DFT results

crystal; symmetry; system; method; remark; result
α-cristobalite SiO₂(101) surface with 4.9 single silanol groups per nm²; -; "band of the skeletal bend at Al bonded to C and three O (mixed with the rock of CH3 bonded to C; one mode per cell) at the reacting site after the step O-SiMe3* + [AlMe2(OiPr)]2 → O-Al2Me3(OiPr)2* + SiMe4 (earlier: SiMe3(NMe2) binds at O-H and loses NMe2 as HNMe2), 1.6 nm² cell"; r2SCAN+rVV10; "such values missed their lab check in r2SCAN+rVV10; the product may have lower forms; less sure, as it couples to atoms that were held"; "harmonic normal-mode frequency 340 cm-1; harmonic frequency ω of the deuterated analog (D for H) 293 cm-1"
β-Si₃N₄(0001) surface terminated with 6.0 NH₂ and 6.0 NH per nm²; -; "band of the C-C stretch of CH3 bonded to C (the 3rd highest in wavenumber of 3 such; 2 modes per cell) at the reacting site after the step N-H* + Mo(NtBu)2(NMe2)2 → N-Mo(NtBu)2(NMe2)* + HNMe2, 1.5 nm² cell"; DFT (PBEsol); "such values missed their lab check in r2SCAN+rVV10; the product may have lower forms"; intensity-weighted mean harmonic frequency 803 cm-1
orthorhombic HfO₂ (hafnium dioxide); Pca2₁, orthorhombic; O-O pair (Oᵢ–Oᵢ), charge 0, at a 3-fold site of O, C1 symmetry, local vibrational mode: the highest of 2, mainly a stretch of O-O; DFT (r2SCAN); its lab check passed, but had no case like this; "mode frequency (harmonic) 940 cm-1; vibrational frequency in the harmonic approximation with both oxygen atoms of the defect as oxygen-18 rather than oxygen-16 919 cm-1; harmonic wavenumber after ¹⁶O → ¹⁸O isotope substitution at an O site 1.46 Å from the defect O atom 910 cm-1"
Ge (germanium); -; Ga-Si pair (Ga_Ge–Si_Ge), at the measured lattice, charge -1, C3v symmetry, local vibrational mode: the 2nd highest of 2, 2-fold degenerate; DFT (r2SCAN); -; "mode frequency (harmonic) 380 cm-1; harmonic vibrational frequency (64-site supercell, single k-point) 385 cm-1; harmonic frequency with the defect's ²⁸Si replaced by ³⁰Si 370 cm-1"